Computed values

1. orthorhombic Sb2Te3 (antimony telluride) (space group #62): PBE+D3(BJ) (remark: doubtful: the k-points may have missed a band edge, or a crossing of bands) electron band mass 0.20 m₀
2. Ba2CaTi3O9 (space group P4/mmm), +1.5% biaxial strain in the (001) plane: rigid-ion Morse (force field) strain energy 4.024 meV/atom, mean in-plane stress σ_∥ (positive = tensile) 3.377 GPa